Relaxed structures from a DFT study of the reaction Mg-O-H* + LaCp3 → Mg-O-La(C5H5)2* + CpH (next cycle's ligand exchange; following O-H* + MgCp2 → O-Mg(C5H5)* + CpH and then O-Mg(C5H5)* + H2O → O-Mg(OH)* + CpH; the grafted Mg is bonded to two O and one OH of the surface) on α-cristobalite SiO2(101) with 4.9 single silanols per nm²

They can include metastable forms, forms that only their symmetry keeps from distorting, and reference structures, such as a clean host or a free molecule. Many lattices were held, and may come from another functional. Learned potentials proposed many of the starting structures, and made any amorphous part.

A slab (15 C, 31 H, 1 La, 1 Mg, 65 O and 32 Si atoms), relaxed in r2SCAN+rVV10 with the first 40 atoms held:
145
Lattice="12.8567 0 0 -2.0524 12.6918 0 0 0 27.5" pbc="T T F"
H 7.08 2.814 6
H 3.353 5.987 6
H -0.375 9.16 6
H 8.755 12.333 6
H 1.73 0.184 6.474
H 10.859 3.357 6.474
H 7.132 6.53 6.474
H 3.405 9.703 6.474
O 5.86 1.102 7.332
O 2.133 4.275 7.332
O 11.262 7.448 7.332
O 7.535 10.621 7.332
Si 6.589 2.542 7.355
Si 2.862 5.715 7.355
Si -0.866 8.888 7.355
Si 8.264 12.061 7.355
Si 2.254 0.295 7.843
O 9.267 0.518 7.773
Si 11.383 3.467 7.843
O 5.539 3.691 7.773
Si 7.656 6.64 7.843
O 1.812 6.864 7.773
Si 3.929 9.813 7.843
O 10.941 10.037 7.773
O 0 2.816 7.898
O 9.129 5.989 7.898
O 5.402 9.162 7.898
O 1.675 12.335 7.898
Si 5.232 0.017 8.345
O 2.383 1.84 8.29
Si 1.505 3.19 8.345
O 11.512 5.013 8.29
Si 10.634 6.363 8.345
O 7.785 8.186 8.29
Si 6.907 9.536 8.345
O 4.058 11.358 8.29
O 7.806 2.577 8.414
O 4.078 5.75 8.414
O 0.351 8.923 8.414
O 9.481 12.096 8.414
Si 9.107 1.721 8.849
Si 5.379 4.891 8.841
Si 1.656 8.07 8.844
O 10.405 2.678 8.863
O 6.674 5.856 8.863
O 2.957 9.026 8.862
Si 10.782 11.234 8.859
O -0.777 12.196 8.861
O 5.3 0.641 9.835
O 1.471 3.816 9.839
O 10.644 7.022 9.816
O 6.854 10.164 9.837
O 8.922 1.141 10.346
O 5.202 4.259 10.311
O 1.509 7.482 10.335
O 10.607 10.63 10.347
Si 4.488 0.5 11.214
O 9.054 5.446 11.189
Si 9.911 6.823 11.233
O 1.613 11.81 11.238
O -0.05 2.257 11.315
Si 0.798 3.64 11.303
Si 6.207 10.035 11.304
O 3.579 1.802 11.448
O 5.359 8.665 11.441
O 8.928 8.074 11.528
O -0.17 4.899 11.628
O 5.213 11.283 11.61
Si 5.62 4.554 11.841
Si 9.362 1.444 11.876
Si 1.901 7.812 11.869
Si 11.068 10.894 11.886
O 5.742 6.15 12.068
O 10.785 0.786 12.224
O 9.501 3.026 12.155
O 7.086 3.962 12.182
O 2.066 9.382 12.158
O -0.328 10.304 12.198
O -1.732 12.479 12.163
Si 8.638 4.376 12.337
O 3.333 7.144 12.261
Si 12.352 1.149 12.419
O 1.954 3.619 12.433
O 11.023 6.778 12.399
Si 4.895 7.466 12.42
O 7.397 10.067 12.395
Si 1.221 10.752 12.449
O 5.58 0.475 12.475
Si 3.313 2.78 12.749
Si 8.707 9.164 12.71
Si 4.965 12.404 12.745
O 8.208 0.786 12.816
O 4.531 3.877 12.807
Si -0.433 6.04 12.756
O 0.763 7.121 12.772
O 9.991 10.13 12.838
O 8.913 5.041 13.801
O -0.26 1.698 13.921
O 1.599 11.373 13.851
O 5.227 7.858 13.997
O 3.225 1.92 14.069
H 6.155 8.129 14.136
O 8.295 8.385 14.09
H 0.66 1.827 14.19
H 9.809 4.951 14.157
O -0.669 5.41 14.23
O 4.79 11.763 14.24
Mg 4.306 0.381 14.336
H 2.391 5.669 14.302
H 8.732 7.542 14.268
H 4.362 10.9 14.302
H 6.52 4.642 14.565
H 2.091 8.326 14.78
H 0.072 5.455 14.853
C 2.235 6.137 15.268
C 2.103 7.533 15.517
H 4.241 3.628 15.568
C 6.23 4.638 15.604
H 6.387 9.837 15.652
O 5.505 1.07 15.778
H 6.395 0.728 15.919
H 5.496 2.027 16.006
C 5.053 4.059 16.143
C 2.158 5.468 16.509
La 4.651 6.87 16.508
H 7.949 5.658 16.578
C 6.018 9.409 16.577
H 2.222 4.399 16.657
C 6.986 5.173 16.667
H 3.95 10.241 16.739
C 1.958 7.712 16.903
C 4.749 9.638 17.155
H 7.769 8.236 17.288
C 6.754 8.574 17.445
H 1.828 8.66 17.407
C 5.086 4.254 17.549
C 2.015 6.442 17.523
C 6.28 4.935 17.868
H 4.333 3.927 18.256
C 4.705 8.951 18.39
H 1.912 6.245 18.583
C 5.943 8.294 18.568
H 6.612 5.204 18.862
H 3.876 8.944 19.086
H 6.229 7.703 19.428

A slab (15 C, 31 H, 1 La, 1 Mg, 65 O and 32 Si atoms), relaxed in r2SCAN+rVV10 with the first 40 atoms held:
145
Lattice="12.8567 0 0 -2.0524 12.6918 0 0 0 27.5" pbc="T T F"
H 7.08 2.814 6
H 3.353 5.987 6
H -0.375 9.16 6
H 8.755 12.333 6
H 1.73 0.184 6.474
H 10.859 3.357 6.474
H 7.132 6.53 6.474
H 3.405 9.703 6.474
O 5.86 1.102 7.332
O 2.133 4.275 7.332
O 11.262 7.448 7.332
O 7.535 10.621 7.332
Si 6.589 2.542 7.355
Si 2.862 5.715 7.355
Si -0.866 8.888 7.355
Si 8.264 12.061 7.355
Si 2.254 0.295 7.843
O 9.267 0.518 7.773
Si 11.383 3.467 7.843
O 5.539 3.691 7.773
Si 7.656 6.64 7.843
O 1.812 6.864 7.773
Si 3.929 9.813 7.843
O 10.941 10.037 7.773
O 0 2.816 7.898
O 9.129 5.989 7.898
O 5.402 9.162 7.898
O 1.675 12.335 7.898
Si 5.232 0.017 8.345
O 2.383 1.84 8.29
Si 1.505 3.19 8.345
O 11.512 5.013 8.29
Si 10.634 6.363 8.345
O 7.785 8.186 8.29
Si 6.907 9.536 8.345
O 4.058 11.358 8.29
O 7.806 2.577 8.414
O 4.078 5.75 8.414
O 0.351 8.923 8.414
O 9.481 12.096 8.414
Si 9.103 1.721 8.842
Si 5.382 4.897 8.842
O 10.408 2.671 8.868
O 6.681 5.854 8.864
Si 1.649 8.062 8.861
O 2.954 9.017 8.863
Si 10.777 11.237 8.86
O -0.774 12.191 8.864
O 5.305 0.646 9.831
O 10.664 7.006 9.822
O 6.882 10.188 9.83
O 1.55 3.768 9.858
O 8.856 1.139 10.328
O 5.218 4.305 10.333
O 1.458 7.464 10.349
O 10.538 10.69 10.359
O 1.74 11.619 11.121
Si 4.535 0.345 11.207
O 0.048 2.111 11.249
O 9.222 5.317 11.213
Si 0.873 3.502 11.301
Si 10.007 6.736 11.264
O 5.452 8.515 11.251
Si 6.254 9.914 11.288
O 3.554 1.587 11.528
O -0.113 4.733 11.63
O 8.975 7.928 11.614
O 5.229 11.106 11.719
Si 9.389 1.345 11.838
Si 5.704 4.544 11.856
Si 1.923 7.685 11.892
Si 11.057 10.848 11.892
O 10.823 0.649 12.017
O -0.333 10.217 12.026
O 7.163 3.913 12.134
O 3.401 7.065 12.127
O 9.547 2.901 12.227
O 5.807 6.104 12.234
O 2.029 9.245 12.249
O -1.712 12.403 12.342
O 5.645 0.393 12.431
Si 12.344 1.081 12.381
Si 8.719 4.283 12.361
O 11.167 6.728 12.387
Si 4.938 7.461 12.383
O 7.435 9.931 12.389
Si 1.204 10.643 12.358
O 2.017 3.454 12.469
Si 3.422 2.696 12.693
Si 4.998 12.313 12.746
O 8.298 0.623 12.81
O 4.625 3.763 12.775
Si -0.37 5.865 12.765
O 0.89 6.871 12.842
Si 8.748 9.055 12.757
O 10.025 10.037 12.847
O 1.431 11.397 13.711
O 12.435 1.877 13.788
O 8.956 4.954 13.825
O 5.162 8.115 13.854
O 3.522 1.79 14.069
H 9.866 4.926 14.158
O -0.737 5.131 14.171
H 6.067 8.089 14.194
O 8.374 8.344 14.175
H -0.437 4.218 14.284
O 4.558 11.857 14.274
H 8.759 7.479 14.356
Mg 2.547 12.656 14.504
H -0.081 1.407 14.58
H 1.677 0.05 14.722
H 5.01 11.159 14.758
H 3.457 2.165 14.958
H 0.264 9.659 15.518
C 1.154 0.205 15.658
H 2.855 10.073 15.961
H 10.979 10.924 15.956
O 4.471 0.496 16.321
H 1.658 2.317 16.258
C -1.68 11.924 16.318
C 1.164 1.376 16.472
C 0.742 9.647 16.488
C 2.111 9.891 16.727
H 5.192 0.78 16.886
C 10.73 12.473 17.538
C 0.401 1.109 17.626
C 0.125 9.395 17.734
H -0.921 9.162 17.892
La 0.758 12.16 17.874
C 2.344 9.796 18.117
H 10.102 11.976 18.267
H 0.208 1.798 18.435
H 3.295 9.921 18.619
C 1.114 9.484 18.739
H 4.762 2.266 18.753
C 4.244 1.507 19.327
H 2.246 2.427 19.631
H 3.743 12.614 19.602
C 4.786 0.278 19.774
C 2.919 1.597 19.794
H 0.96 9.321 19.798
C 2.634 0.422 20.531
C 1.742 12.308 20.529
H 1.704 0.199 21.039
H 1.856 11.353 21.024

A slab (15 C, 31 H, 1 La, 1 Mg, 65 O and 32 Si atoms), relaxed in r2SCAN+rVV10 with the first 40 atoms held:
145
Lattice="12.8567 0 0 -2.0524 12.6918 0 0 0 27.5" pbc="T T F"
H 7.08 2.814 6
H 3.353 5.987 6
H -0.375 9.16 6
H 8.755 12.333 6
H 1.73 0.184 6.474
H 10.859 3.357 6.474
H 7.132 6.53 6.474
H 3.405 9.703 6.474
O 5.86 1.102 7.332
O 2.133 4.275 7.332
O 11.262 7.448 7.332
O 7.535 10.621 7.332
Si 6.589 2.542 7.355
Si 2.862 5.715 7.355
Si -0.866 8.888 7.355
Si 8.264 12.061 7.355
Si 2.254 0.294 7.843
O 9.266 0.518 7.774
Si 11.383 3.467 7.843
O 5.539 3.691 7.774
Si 7.656 6.64 7.843
O 1.812 6.864 7.774
Si 3.929 9.813 7.843
O 10.942 10.037 7.774
O 0 2.816 7.898
O 9.129 5.989 7.898
O 5.402 9.162 7.898
O 1.675 12.335 7.898
Si 5.232 0.017 8.345
O 2.383 1.84 8.29
Si 1.505 3.19 8.345
O 11.512 5.013 8.29
Si 10.634 6.363 8.345
O 7.785 8.186 8.29
Si 6.907 9.536 8.345
O 4.058 11.358 8.29
O 7.806 2.577 8.414
O 4.078 5.75 8.414
O 0.351 8.923 8.414
O 9.48 12.096 8.414
Si 5.377 4.898 8.832
Si 9.104 1.722 8.851
O 10.411 2.67 8.868
O 6.682 5.848 8.868
Si 1.652 8.065 8.855
O 2.955 9.022 8.862
Si 10.777 11.234 8.858
O -0.777 12.193 8.865
O 5.327 0.638 9.831
O 10.687 6.978 9.836
O 6.888 10.197 9.827
O 1.505 3.764 9.865
O 5.14 4.303 10.306
O 1.493 7.463 10.341
O 10.555 10.645 10.343
O 8.883 1.169 10.356
O 1.727 11.641 11.138
Si 4.541 0.354 11.199
O 5.515 8.481 11.243
O 0.044 2.141 11.343
Si 0.861 3.54 11.334
O 9.286 5.279 11.256
Si 10.054 6.704 11.293
Si 6.281 9.902 11.29
O 3.561 1.603 11.48
O 9.003 7.895 11.609
O -0.092 4.779 11.705
O 5.227 11.066 11.734
Si 5.7 4.501 11.802
Si 9.371 1.354 11.887
O 7.154 3.827 11.941
Si 1.985 7.715 11.868
Si 11.081 10.807 11.872
O -0.303 10.193 12.027
O 10.808 0.657 12.097
O 3.451 7.071 12.121
O 5.838 6.051 12.217
O 2.106 9.279 12.204
O -1.712 12.372 12.277
O 5.641 0.394 12.435
Si 12.353 1.047 12.405
O 9.503 2.891 12.35
Si 8.658 4.274 12.36
O 11.195 6.724 12.434
Si 4.998 7.426 12.369
O 7.469 9.916 12.383
Si 1.227 10.641 12.37
O 2.041 3.488 12.462
Si 3.42 2.69 12.661
Si 8.774 9.022 12.748
O 8.277 0.589 12.823
O 4.649 3.726 12.757
Si -0.306 5.932 12.839
O 0.95 6.95 12.836
O 10.05 10.008 12.841
Si 4.98 12.276 12.758
O 1.458 11.352 13.748
O 8.721 5.074 13.767
O 5.247 8.06 13.849
O 12.55 1.723 13.868
O 3.47 1.776 14.032
H 6.173 8.066 14.142
O 8.394 8.298 14.159
H 6.366 2.455 14.292
O -0.522 5.324 14.315
H 8.764 7.415 14.298
O 4.545 11.793 14.277
Mg 4.546 0.025 14.486
H 8.174 4.728 14.495
H 12.126 1.316 14.627
H 4.765 10.904 14.576
H 3.042 4.554 14.8
H 0.241 5.011 14.812
H 3.168 2.189 14.866
H 5.607 4.962 14.891
C 6.649 3.006 15.181
C 6.269 4.339 15.476
H 1.552 2.502 15.812
C 2.856 4.332 15.845
C 7.501 2.552 16.216
O 4.559 0.64 16.296
H 7.958 1.572 16.273
C 2.109 3.246 16.375
C 6.883 4.7 16.7
H 3.856 6.047 16.843
C 3.279 5.135 16.925
H 2.462 12.687 17.007
C 7.649 3.599 17.147
H 6.796 5.659 17.195
La 4.89 2.766 17.442
C 2.078 3.387 17.781
H 8.252 3.575 18.044
C 2.788 4.559 18.117
H 1.57 2.728 18.472
H 3.788 12.409 18.882
H 2.924 4.957 19.115
C 5.542 0.675 19.293
H 3.331 0.464 19.533
H 7.486 1.732 19.483
C 4.226 1.065 19.639
C 6.413 1.733 19.614
C 4.291 2.363 20.186
C 5.639 2.786 20.158
H 6.019 3.731 20.527
H 3.453 2.932 20.565

A slab (16 H, 1 Mg, 65 O and 32 Si atoms), relaxed in r2SCAN+rVV10 with the first 40 atoms held:
114
Lattice="12.8567 0 0 -2.0524 12.6918 0 0 0 27.5" pbc="T T F"
H 7.08 2.814 6
H 3.353 5.987 6
H -0.375 9.16 6
H 8.755 12.333 6
H 1.73 0.184 6.474
H 10.859 3.357 6.474
H 7.132 6.53 6.474
H 3.405 9.703 6.474
O 5.86 1.102 7.332
O 2.133 4.275 7.332
O 11.262 7.448 7.332
O 7.535 10.621 7.332
Si 6.589 2.542 7.355
Si 2.862 5.715 7.355
Si -0.866 8.888 7.355
Si 8.264 12.061 7.355
Si 2.254 0.295 7.843
O 9.267 0.518 7.773
Si 11.383 3.467 7.843
O 5.539 3.691 7.773
Si 7.656 6.64 7.843
O 1.812 6.864 7.773
Si 3.929 9.813 7.843
O 10.941 10.037 7.773
O 0 2.816 7.898
O 9.129 5.989 7.898
O 5.402 9.162 7.898
O 1.675 12.335 7.898
Si 5.232 0.017 8.345
O 2.383 1.84 8.29
Si 1.505 3.19 8.345
O 11.512 5.013 8.29
Si 10.634 6.363 8.345
O 7.785 8.186 8.29
Si 6.907 9.536 8.345
O 4.058 11.358 8.29
O 7.806 2.577 8.414
O 4.078 5.75 8.414
O 0.351 8.923 8.414
O 9.481 12.096 8.414
Si 9.109 1.721 8.848
O 10.407 2.679 8.865
Si 5.38 4.896 8.853
O 6.681 5.851 8.862
Si 1.649 8.065 8.856
O 2.954 9.019 8.864
Si 10.775 11.235 8.853
O -0.775 12.189 8.864
O 1.513 3.802 9.838
O 10.65 7.013 9.819
O 6.921 10.196 9.816
O 5.291 0.599 9.861
O 8.928 1.145 10.348
O 1.451 7.482 10.348
O 10.524 10.654 10.337
O 5.199 4.341 10.356
O 9.139 5.377 11.214
Si 9.951 6.78 11.246
O 5.398 8.554 11.194
Si 6.215 9.948 11.234
O 1.614 11.711 11.225
Si 4.504 0.394 11.253
O -0.009 2.17 11.253
Si 0.827 3.565 11.279
O 3.611 1.696 11.554
O -0.173 4.8 11.59
O 8.933 7.994 11.564
O 5.196 11.174 11.551
Si 9.349 1.403 11.889
Si 5.619 4.588 11.902
Si 1.883 7.739 11.892
Si 11.008 10.851 11.872
O -0.399 10.2 12.07
O 10.792 0.773 12.232
O 9.463 2.969 12.244
O 7.089 3.981 12.199
O 3.357 7.133 12.17
O 1.991 9.302 12.24
O -1.74 12.423 12.237
O 5.748 6.163 12.259
Si 12.365 1.119 12.399
O 1.959 3.546 12.43
Si 8.643 4.354 12.376
O 11.098 6.776 12.386
Si 4.899 7.531 12.361
O 7.351 9.959 12.383
Si 1.122 10.669 12.418
O 5.579 0.298 12.535
Si -0.423 5.925 12.731
Si 8.68 9.095 12.727
Si 4.989 12.256 12.722
O 8.203 0.676 12.789
Si 3.332 2.745 12.799
O 4.543 3.839 12.83
O 0.831 6.937 12.83
O 9.937 10.099 12.835
O 8.925 5.047 13.829
O 5.154 8.277 13.798
O 1.321 11.333 13.831
O -0.207 1.777 13.865
H 0.722 1.767 14.143
H 9.852 5.029 14.118
O -0.787 5.199 14.148
H 6.069 8.23 14.119
O 8.31 8.342 14.126
O 3.2 1.939 14.153
H 4.878 10.521 14.156
O 4.942 11.491 14.178
H -0.378 4.344 14.323
H 8.667 7.454 14.259
Mg 4.05 0.279 14.366
H 4.142 12.324 15.418
O 5.46 0.198 15.767
H 5.839 0.945 16.238
